the first transition state in the aqueous cleavage of the Hf-N bond of Hf(OH)3-NHHf(OH)3 (a cluster model of the oxidised surface of a nitride of Hf) by F⁻, 3 further explicit waters, etchant at 1 mol/L, a path on which the metal first binds the new group; at this point: Hf-F forms and H transfer; ωB97M-V/SMD//B3LYP-D4; Hf-N Wiberg bond order (bond to the leaving group) 0.45; intrinsic atomic orbital partial charge on the central hafnium atom 1.75 e; IAO atomic charge on the departing N atom -0.99 e; WBI of the forming Hf–F bond 0.05
first transition state in the aqueous cleavage of the Hf-N bond of Hf(OH)3-NHHf(OH)3 (a cluster model of the oxidised surface of a nitride of Hf) by HF with H3O⁺, 3 further explicit waters, etchant at 1 mol/L, its parts already together, a path on which the metal first binds the new group; at this point: Hf-F forms; ωB97M-V/SMD//B3LYP-D4; Hf-N Wiberg bond order (bond to the leaving group) 0.50; intrinsic atomic orbital partial charge on the central hafnium atom 1.76 e; IAO atomic charge on the departing N atom -0.96 e; WBI of the forming Hf–F bond 0.10